DFT results

crystal, symmetry, system, theory, remark, result
Nb4WC2N3, P3m1, -, r2SCAN+SOC, -, electronic density of states near the Fermi level (within about 0.4 eV) 0.317 states/eV per atom
Rh2Al2Ge, P-3m1, -, r²SCAN, -, electronic density of states near the Fermi level (within about 0.4 eV) 0.388 states/eV per atom
Co2AlSi2, C2/m, -, GGA-PBEsol, -, electronic density of states near the Fermi level (within about 0.4 eV) 0.333 states/eV per atom
CaMgY2, P4mm, -, SG4, -, electronic density of states near the Fermi level (within about 0.4 eV) 1.290 states/eV per atom
Hf4Co7Ge3Si3, R3m, "neutral Co vacancy (6-fold site), 34-atom cell", HSE, -, electronic density of states near the Fermi level (within about 0.4 eV) 0.202 states/eV per atom
PdAu3Cu2In3, P-62m, -, HSE, -, electronic density of states near the Fermi level (within about 0.4 eV) 0.293 states/eV per atom
LaN2, I4/mmm, -, HSE, -, electronic density of states near the Fermi level (within about 0.4 eV) 0.473 states/eV per atom
CsCl-type CoSi, Pm-3m, -, DFT-LDA, -, electronic density of states near the Fermi level (within about 0.4 eV) 0.813 states/eV per atom; near-E_F spin polarization -13.08 %; maximum spin magnetic moment on a single atom 0.246 Bohr magnetons
Ni6AuAg3Sn2, P3m1, -, N12, doubtful, electronic density of states near the Fermi level (within about 0.4 eV) 0.814 states/eV per atom
ScPtGa, Pnma, "Zr_Sc defect, substituted fraction x = 1/8", OFR2, -, electronic density of states near the Fermi level (within about 0.4 eV) 0.539 states/eV per atom
Hf4GeC2S, P-6m2, "C_i⁰ defect, cell size N_atoms = 32", rMS-RPBEl, -, electronic density of states near the Fermi level (within about 0.4 eV) 0.247 states/eV per atom
Nb2O3, C2/c, -, GGA-PBEsol, -, electronic density of states near the Fermi level (within about 0.4 eV) 0.276 states/eV per atom
BaPtSnGe2, I4mm, "Pd_Pt defect, substituted fraction x = 1/5", DFT-LDA, -, electronic density of states near the Fermi level (within about 0.4 eV) 0.370 states/eV per atom
Pt12PdIn3, P4/mmm, -, GGA-PBEsol, -, electronic density of states near the Fermi level (within about 0.4 eV) 0.825 states/eV per atom
TiNi8, I4/mmm, -, r²SCAN, -, electronic density of states near the Fermi level (within about 0.4 eV) 0.896 states/eV per atom; near-E_F spin polarization -58.96 %; maximum spin magnetic moment on a single atom 0.500 Bohr magnetons
V11W2, R-3m, -, HSE, -, electronic density of states near the Fermi level (within about 0.4 eV) 0.539 states/eV per atom
BaPtZn, P6_3/mmc, -, MS-B86bl, -, electronic density of states near the Fermi level (within about 0.4 eV) 0.423 states/eV per atom
IrCo2, P-3m1, -, r²SCAN, not the ground state, electronic density of states near the Fermi level (within about 0.4 eV) 0.896 states/eV per atom; near-E_F spin polarization -36.19 %; maximum spin magnetic moment on a single atom 2.056 Bohr magnetons
AlB2-type YB2, -, -, r2SCAN+SOC, -, electronic density of states near the Fermi level (within about 0.4 eV) 0.296 states/eV per atom
V3P, Pm-3n, "Cl_P defect, substituted fraction x = 1/8", HSE, -, electronic density of states near the Fermi level (within about 0.4 eV) 0.325 states/eV per atom
TaPd9Sb2, P4/mmm, "Zn substituting for Pd (site 1 of 4), 11.1% Zn", r²SCAN, -, electronic density of states near the Fermi level (within about 0.4 eV) 0.742 states/eV per atom
Na2CoS2, Ibam, -, GGA-PBEsol, -, electronic density of states near the Fermi level (within about 0.4 eV) 0.638 states/eV per atom; near-E_F spin polarization -45.94 %; maximum spin magnetic moment on a single atom 2.113 Bohr magnetons
V4Ru4Ni5, I4/m, -, HISS, -, electronic density of states near the Fermi level (within about 0.4 eV) 0.538 states/eV per atom
Ti2Ni2Ag, P4/mbm, "Ta substituting for Ti, 1 in 12", r²SCAN, -, electronic density of states near the Fermi level (within about 0.4 eV) 0.753 states/eV per atom
Ti2Ag, I4/mmm, -, vdW-DF-cx, -, electronic density of states near the Fermi level (within about 0.4 eV) 0.817 states/eV per atom
PdTa2Te6, C2/m, "Vac_Ta⁰ defect, cell size N_atoms = 27", r2SCAN+SOC, -, electronic density of states near the Fermi level (within about 0.4 eV) 0.400 states/eV per atom
YSnSi, Fdd2, -, HISS, -, electronic density of states near the Fermi level (within about 0.4 eV) 0.336 states/eV per atom
α-Cu3V2O8, P-1, -, GGA-PBEsol, -, electronic density of states near the Fermi level (within about 0.4 eV) 0.319 states/eV per atom; near-E_F spin polarization -37.36 %; maximum spin magnetic moment on a single atom 0.505 Bohr magnetons
Sr2ZnGa4Al3, P-4m2, "Vac_Ga⁰ defect (site 3 of 3), cell size N_atoms = 30", GGA-PBEsol, -, electronic density of states near the Fermi level (within about 0.4 eV) 0.292 states/eV per atom
LaAg6Al2, P4/mmm, "Ge_Al defect, substituted fraction x = 1/8", HSE, -, electronic density of states near the Fermi level (within about 0.4 eV) 0.357 states/eV per atom
Zr2Nb3Fe, R-3m, "Mo substituting for Fe, 1 in 4", AM05, -, electronic density of states near the Fermi level (within about 0.4 eV) 1.018 states/eV per atom
Ca5MgGa2, Fmmm, "Vac_Ga⁰ defect, cell size N_atoms = 32", HSE, -, electronic density of states near the Fermi level (within about 0.4 eV) 0.683 states/eV per atom